{"compound": "CrRh2Pb", "space_group": "No. 139", "system": "+1% (001) biaxial strain", "method": "LDA (VWN)", "N(E) within ~0.4 eV of EF [states/eV per atom]": 0.739, "largest atomic spin magnetic moment [μ_B]": 2.887}
{"compound": "Ag2Sn2SiGeSe8", "space_group": "C2", "system": "-2% biaxial strain in the (010) plane", "method": "DFT-HSE06", "N(E) within ~0.4 eV of EF [states/eV per atom]": 0.352}
{"compound": "La2BiTe", "space_group": "No. 70", "method": "r²SCAN+SOC", "N(E) within ~0.4 eV of EF [states/eV per atom]": 0.526}
{"compound": "NbCrW4CN5", "space_group": "No. 6", "method": "r²SCAN+rVV10", "N(E) within ~0.4 eV of EF [states/eV per atom]": 0.305, "spin polarization near the Fermi level [%]": 23.29, "largest atomic spin magnetic moment [μ_B]": 2.477}
{"compound": "In6Se3S2", "space_group": "No. 166", "method": "DFT-r2SCAN", "N(E) within ~0.4 eV of EF [states/eV per atom]": 0.194}
{"compound": "Mo2WPt6Cu3", "space_group": "No. 65", "system": "+2% (001) biaxial strain", "method": "WC", "N(E) within ~0.4 eV of EF [states/eV per atom]": 0.559}
{"compound": "WAs", "space_group": "No. 63", "system": "-3% (001) biaxial strain", "method": "DFT-HSE06", "N(E) within ~0.4 eV of EF [states/eV per atom]": 0.458, "strain energy per atom [meV per atom]": 31.18, "mean in-plane stress (negative in compression) [GPa]": -9.387}
{"compound": "Ag3TlGa2Se6", "space_group": "C2/m", "method": "DFT-PBEsol", "N(E) within ~0.4 eV of EF [states/eV per atom]": 0.412}
{"compound": "Pd3Au2Al", "space_group": "No. 65", "method": "DFT-PBEsol", "N(E) within ~0.4 eV of EF [states/eV per atom]": 0.301}
{"compound": "Ti3GeN2", "space_group": "P63/mmc", "system": "-2.25% biaxial strain in the (11-20) plane", "method": "DFT-PBEsol", "N(E) within ~0.4 eV of EF [states/eV per atom]": 0.447, "strain energy per atom [meV per atom]": 16.06, "mean in-plane stress (negative in compression) [GPa]": -9.974}
{"compound": "Fe2S3N", "space_group": "No. 9", "method": "DFT-PBEsol", "N(E) within ~0.4 eV of EF [states/eV per atom]": 0.365, "spin polarization near the Fermi level [%]": -5.11, "largest atomic spin magnetic moment [μ_B]": 0.236, "total energy with respect to the Pm-ordered phase [meV per atom]": -50.55}
{"compound": "SnSi7", "space_group": "No. 166", "system": "constrained to the GeSi7 lattice", "method": "DFT-PBEsol", "N(E) within ~0.4 eV of EF [states/eV per atom]": 0.164}
{"compound": "Cd3Zn3SeTe5", "space_group": "No. 10", "method": "DFT-PBEsol", "N(E) within ~0.4 eV of EF [states/eV per atom]": 0.374}
{"compound": "Sb5AlN3As3", "space_group": "No. 156", "method": "DFT-r2SCAN", "N(E) within ~0.4 eV of EF [states/eV per atom]": 0.346}
{"compound": "SrCoNi3O8", "space_group": "R-3m", "method": "DFT-HSE06", "N(E) within ~0.4 eV of EF [states/eV per atom]": 0.200, "spin polarization near the Fermi level [%]": 100, "largest atomic spin magnetic moment [μ_B]": 0.456}
{"compound": "In3Ga3NSb5", "space_group": "No. 25", "method": "DFT-HSE06", "N(E) within ~0.4 eV of EF [states/eV per atom]": 0.363}